Calculated properties

## NbCrN (P4/nmm, tetragonal), substitutional Co impurity at the Cr site (CoCr), 1 out of 8
r2SCAN+rVV10 results
remark: doubtful
ΔE_sub: 0.24 eV

## ZrAuAl2 (P4/mmm, tetragonal), substitutional Pd impurity at the Au site (PdAu), 1 out of 8
r2SCAN+SOC results
remark: doubtful: it includes the strain energy of another functional's geometry
ΔE_sub: -0.22 eV

## Zr2TiSnS8 (P2/m, monoclinic), substitutional As impurity at the S site (AsS) (site 2 of 4), 1 out of 16
r2SCAN+D3(BJ) results
ΔE_sub: 2.96 eV

## CsCl-type cobalt monosilicide, substitutional Mo impurity at the Co site (MoCo), 1 out of 16
DFT (PBEsol) results
ΔE_sub: 0.58 eV

## Mg3Cd2HgS6 (Cm), Ga substituting for Cd (site 2 of 2), 1 in 6
hybrid DFT (HSE06) results
remark: doubtful: it includes the strain energy of another functional's geometry
ΔE_sub: 1.16 eV

## MgPb2SnS4 (P-1, triclinic), substitutional Bi impurity at the Mg site (BiMg), 1 out of 4
AM05 results
remark: doubtful
ΔE_sub: 2.41 eV

## Sr3SiCl2 (C2/m, monoclinic), substitutional S impurity at the Cl site (SCl), 1 out of 10
DFT (PBEsol) results
ΔE_sub: -0.21 eV

## AuTeH (P-1, triclinic), substitutional Bi impurity at the Te site (BiTe), 1 out of 12
optB88-vdW results
ΔE_sub: 0.65 eV

## C15 NbCo2 (Fd-3m, cubic), substitutional Ir impurity at the Nb site (IrNb), 1 out of 8
DFT (PBEsol) results
ΔE_sub: -0.28 eV

## Cd4Zn3S4Se3 (R3m, rhombohedral), substitutional P impurity at the S site (PS) (site 3 of 4), 1 out of 12
r2SCAN+rVV10 results
remark: doubtful: it includes the strain energy of another functional's geometry
ΔE_sub: 2.73 eV

## Hf3Co2Zn3 (P31m), Ni substituting for Co, 1 in 6
r2SCAN+rVV10 results
ΔE_sub: -0.38 eV

## half-Heusler NbCoGe, substitutional Zr impurity at the Nb site (ZrNb), 1 out of 8
SevenNet-l3i5 (machine-learned potential) results
ΔE_sub: -0.96 eV

## cubic BaSnO3 (Pm-3m), Hf substituting for Sn, 1 in 8
vdW-DF-cx results
remark: doubtful: it includes the strain energy of another functional's geometry
ΔE_sub: -6.21 eV

## SrPt2In2 (P-1, triclinic), substitutional Pb impurity at the In site (PbIn) (4-fold site), 1 out of 12
hybrid DFT (HSE06) results
remark: doubtful: it includes the strain energy of another functional's geometry
ΔE_sub: 0.48 eV

## ε-FeSi (P213), Sn substituting for Fe, 1 in 16
DFT (r2SCAN) results
ΔE_sub: 3.69 eV

## Nb2V3Al (R-3m), W substituting for V, 1 in 12
DFT (PBEsol) results
ΔE_sub: 0.03 eV

## Bi3Se4 (R-3m, rhombohedral), substitutional Ge impurity at the Bi site (GeBi) (site 2 of 2), 1 out of 12
BEEF-vdW results
remark: doubtful: it includes the strain energy of another functional's geometry
ΔE_sub: -0.15 eV

## Mg2RuH4 (Cmcm, orthorhombic), substitutional Na impurity at the Mg site (NaMg), 1 out of 16
PET-MAD-S 1.6 (machine-learned potential) results
ΔE_sub: 0.90 eV

## Au3InBi2 (C2/m), Mg substituting for In, 1 in 6
DFT (PBEsol) results
ΔE_sub: -0.36 eV

## TiRuAl2 (F-43m, cubic), substitutional Sc impurity at the Ti site (ScTi), 1 out of 16
WC results
remark: doubtful: it includes the strain energy of another functional's geometry
ΔE_sub: 0.39 eV

## Ti7VSi8 (Pmmm, orthorhombic), substitutional Ta impurity at the Ti site (Ta(Ti)) (site 5 of 5), 1 out of 14
optB86b-vdW results
remark: doubtful: it includes the strain energy of another functional's geometry
ΔE_sub: 0.70 eV

## ScIn5N6 (P31m, trigonal), substitutional C impurity at the N site (CN) (site 2 of 3), 1 out of 18
vdW-DF-cx results
remark: doubtful: it includes the strain energy of another functional's geometry
ΔE_sub: 3.93 eV

## Sn2Pt3S2Se8 (P3m1, trigonal), substitutional Te impurity at the S site (TeS) (next to 3 Pt), 1 out of 6
DFT (r2SCAN) results
remark: doubtful: it includes the strain energy of another functional's geometry
ΔE_sub: -0.05 eV

## A15 Mo3Pt, substitutional Co impurity at the Pt site (CoPt), 1 out of 8
vdW-DF-cx results
remark: doubtful: it includes the strain energy of another functional's geometry
ΔE_sub: 0.81 eV